Simulation summary

We ran CCSD(T)//ωB97X-D3(BJ) on the formation of GeH2⁻ and neutral GeH2 by electron attachment to gas-phase Ge2H4 (parent molecule: digermene) (remark: not checked against measurements) and found that its 0 K thermochemical threshold energy is 0.84 eV.
We ran CCSD(T)//ωB97X-D3(BJ) on the gas-phase dissociative electron attachment e⁻ + TiMeF2 → TiF2⁻ + CH3 (remark: not checked against measurements) and found that its 0 K thermochemical threshold energy is 1.78 eV.
We ran PBE0-D3(BJ)//ωB97X-D3(BJ) on SiH3⁻ formation from GeH2(SiH3) by gas-phase DEA with loss of neutral GeH2 (remark: not checked against measurements) and found that its 0 K thermochemical threshold energy is 0.84 eV.
We ran CCSD(T)//ωB97X-D3(BJ) on the gas-phase dissociative ionization e⁻ + Te(OH)(OMe) → Te(OMe) + OH⁺ + 2 e⁻ (remark: not checked against measurements) and found that its 0 K thermochemical threshold energy is 15.83 eV.
When the gas-phase dissociative ionization e⁻ + GeCl2(OiPr) → GeCl(OiPr) + Cl⁺ + 2 e⁻ is calculated with r2SCAN-D4//ωB97X-D3(BJ) (remark: not checked against measurements), the 0 K thermochemical threshold energy is 15.10 eV.
When the gas-phase dissociative ionization e⁻ + GaMe(NHtBu) → GaMe⁺ + NHtBu + 2 e⁻ is calculated with PBE0-D3(BJ)//ωB97X-D3(BJ) (remark: not checked against measurements), the 0 K thermochemical threshold energy is 9.58 eV.
When the gas-phase dissociative ionization e⁻ + SnMe3(iPr) → SnMe2(iPr) + CH3⁺ + 2 e⁻ is calculated with ωB97M-V//ωB97X-D3(BJ) (remark: not checked against measurements), the 0 K thermochemical threshold energy is 12.72 eV.
We ran r2SCAN-D4//ωB97X-D3(BJ) on the gas-phase dissociative ionization e⁻ + ZrCp(NH2) → Zr(NH2) + Cp⁺ + 2 e⁻ (remark: not checked against measurements; a ground state's spin is unsure) and found that its 0 K thermochemical threshold energy is 12.76 eV.
We ran r2SCAN-D4//ωB97X-D3(BJ) on the gas-phase dissociative ionization e⁻ + n-C3F7 → C2F5 + CF2⁺ + 2 e⁻ (parent molecule: heptafluoropropyl radical) (remark: not checked against measurements) and found that its 0 K thermochemical threshold energy is 13.44 eV.
We ran PBE0-D3(BJ)//ωB97X-D3(BJ) on the gas-phase ion-pair formation e⁻ + SiPhCl2 → SiPhCl⁺ + Cl⁻ + e⁻ (remark: not checked against measurements) and found that its 0 K thermochemical threshold energy is 7.91 eV.
When gas-phase ion-pair production with cation rearrangement (e⁻ + Nb(O)H2 → NbH2⁺ + O⁻ + e⁻) is calculated with r2SCAN-D4//ωB97X-D3(BJ) (remark: not checked against measurements), the 0 K thermochemical threshold energy is 13.52 eV.
We ran PBE0-D3(BJ)//ωB97X-D3(BJ) on the gas-phase ion-pair formation e⁻ + AlBr3(CO) → AlBr3⁻ + CO⁺ + e⁻ (remark: not checked against measurements) and found that its 0 K thermochemical threshold energy is 12.89 eV.
We ran r2SCAN-D4//ωB97X-D3(BJ) on the gas-phase dissociative electron attachment e⁻ + FeCpCl → FeCl⁻ + Cp (remark: not checked against measurements) and found that its 0 K thermochemical threshold energy is 2.13 eV.
When the reaction TaO2Cl(g) + e⁻ → TaO2(g) + Cl⁻(g) is calculated with PBE0-D3(BJ)//ωB97X-D3(BJ) (remark: not checked against measurements), the 0 K thermochemical threshold energy is 0.99 eV.
We ran PBE0-D3(BJ)//ωB97X-D3(BJ) on the gas-phase dissociative electron attachment e⁻ + GeF2Br2 → GeF2Br + Br⁻ (remark: not checked against measurements) and found that its 0 K thermochemical threshold energy is -0.03 eV.
We ran PBE0-D3(BJ)//ωB97X-D3(BJ) on the gas-phase electron-impact dissociative ionization e + PtBr2(CO)2 → PtBr(CO)2⁺ + Br + 2e (remark: not checked against measurements) and found that its 0 K thermochemical threshold energy is 11.22 eV.
When the gas-phase ion-pair formation e⁻ + HfEt(NMe2) → HfEt⁺ (rearranged) + NMe2⁻ + e⁻ is calculated with PBE0-D3(BJ)//ωB97X-D3(BJ) (remark: not checked against measurements; the spin-orbit correction may lower a closed shell slightly too much), the 0 K thermochemical threshold energy is 9.69 eV.
We ran CCSD(T)//ωB97X-D3(BJ) on the capture of a free electron by vapor-phase Rh(O2CH)2 with dissociation to Rh(O2CH)⁻ + O2CH (remark: not checked against measurements; a ground state's spin is unsure) and found that its 0 K thermochemical threshold energy is 3.13 eV.
When the reaction C2F3(g) + e⁻ → CF2C(g) + F⁻(g) (parent molecule: trifluorovinyl radical) is calculated with CCSD(T)//ωB97X-D3(BJ) (remark: not checked against measurements), the 0 K thermochemical threshold energy is 1.03 eV.
When SH⁻ formation from ZnH(SH) by gas-phase DEA with loss of neutral ZnH is calculated with ωB97M-V//ωB97X-D3(BJ) (remark: not checked against measurements), the 0 K thermochemical threshold energy is 1.41 eV.
We ran CCSD(T)//ωB97X-D3(BJ) on the gas-phase ion-pair formation e⁻ + BBr3(OMe2) → BBr2(OMe2)⁺ + Br⁻ + e⁻ (remark: not checked against measurements) and found that its 0 K thermochemical threshold energy is 6.12 eV.
When the gas-phase dissociative electron attachment e⁻ + BH3(PMe3) → BH2(PMe3) + H⁻ is calculated with B2GP-PLYP-D3(BJ)//ωB97X-D3(BJ) (remark: not checked against measurements), the 0 K thermochemical threshold energy is 3.36 eV.
When the gas-phase ion-pair formation e⁻ + SiH2I2 → SiH2I⁺ + I⁻ + e⁻ is calculated with ωB97M-V//ωB97X-D3(BJ) (remark: not checked against measurements), the 0 K thermochemical threshold energy is 7.68 eV.
We ran B2GP-PLYP-D3(BJ)//ωB97X-D3(BJ) on the gas-phase dissociative electron attachment e⁻ + Cu(NHMe) → Cu + NHMe⁻ (remark: not checked against measurements) and found that its 0 K thermochemical threshold energy is 1.82 eV.
When the gas-phase dissociative ionization e⁻ + ZrCl(NH2)2 → Zr(NH2)2⁺ + Cl + 2 e⁻ is calculated with ωB97M-V//ωB97X-D3(BJ) (remark: not checked against measurements), the 0 K thermochemical threshold energy is 11.45 eV.
We ran CCSD(T)//ωB97X-D3(BJ) on the electron-attachment-induced fragmentation of vapor-phase CBr3I into CBr3⁻ and neutral I (remark: not checked against measurements) and found that its 0 K thermochemical threshold energy is -0.74 eV.
We ran r2SCAN-D4//ωB97X-D3(BJ) on the electron-attachment-induced fragmentation of vapor-phase WF2Cl4 into WFCl4⁻ and neutral F (remark: not checked against measurements) and found that its 0 K thermochemical threshold energy is 1.38 eV.
When the gas-phase dissociative ionization e⁻ + ZnMe2(PMe3) → ZnMe2 + PMe3⁺ + 2 e⁻ is calculated with r2SCAN-D4//ωB97X-D3(BJ) (remark: not checked against measurements), the 0 K thermochemical threshold energy is 7.85 eV.
We ran ωB97M-V//ωB97X-D3(BJ) on the gas-phase ion-pair formation e⁻ + ZrCpCl3 → ZrCl3⁺ + Cp⁻ + e⁻ (remark: not checked against measurements) and found that its 0 K thermochemical threshold energy is 10.33 eV.
We ran ωB97M-V//ωB97X-D3(BJ) on the gas-phase dissociative ionization e⁻ + tBuSH → (CH3)2CSH⁺ + CH3 + 2 e⁻ (parent molecule: tert-butanethiol) (remark: not checked against measurements) and found that its 0 K thermochemical threshold energy is 9.89 eV.
When the gas-phase dissociative electron attachment e⁻ + AlMe(NHtBu) → Al(NHtBu) + CH3⁻ is calculated with CCSD(T)//ωB97X-D3(BJ) (remark: not checked against measurements), the 0 K thermochemical threshold energy is 1.59 eV.
When the capture of a free electron by vapor-phase MnH(CO)3 with dissociation to MnH(CO)2⁻ + CO is calculated with B2GP-PLYP-D3(BJ)//ωB97X-D3(BJ) (remark: not checked against measurements; a ground state's spin is unsure; spin-contaminated), the 0 K thermochemical threshold energy is 0.14 eV.